Simulation summary

According to r2SCAN ΔSCF, a Zn atom (neighbours O at 1.93, 1.96, 1.97 and 2.09 Å; nearest metal In at 3.00 Å; 2.29 Å from the defect) at interstitial H (charge +1; as a hydroxyl; nearest metals Zn at 2.3 Å, Ga at 2.4 Å, Zn at 2.8 Å, Zn at 2.9 Å and Zn at 3.1 Å) in underdense amorphous InGaZnO4 of density 5.53 g/cm³ (remark: not checked against measurements; a learned potential made the glass; without the cell's charged background, about 0.2 eV higher per unit of positive charge) has a Zn 2p binding energy relative to the average for zinc in the defect-free film of 0.44 eV.